Computed values

With B3LYP-D4/C-PCM, we obtain for aqueous Al-O scission with H2O2 as the etching species (no O-O cleavage, Al(OH)2(H2O)-OAl(OH)2(H2O) cluster for Al2O3) (extra explicit waters: 3, etchant: 1 M, path: new group binds to the metal first) (remark: this method missed its lab check; the metal has fewer neighbors than in many solids, so may react far more easily than its film; the metal may hold too few waters; ωB97M-V's barriers on metals are below measured ones; forms with a further bridge, which can be much lower, were left out) a G(top) − G(bottom) at 25 °C for the two points that set the ωB97M-V barrier of 53.2 kJ mol⁻¹.
With rev-vdW-DF2, we obtain for the band of the S-H stretch of hydrogen-bonded SH2 bonded to Zn (the lower in wavenumber of 2 such; one mode per cell) at the reacting site after the step S-H* + SiMe3(NMe2) → S-SiMe3* + HNMe2 on zinc-blende ZnS(110) with 1 ML of H2S (one per surface Zn), one-third dissociated into SH and H (1.2 nm² supercell) (remark: not checked against measurements; the product may have lower forms) an IR intensity per cell from the dynamic dipole normal to the surface of 1.0 km/mol.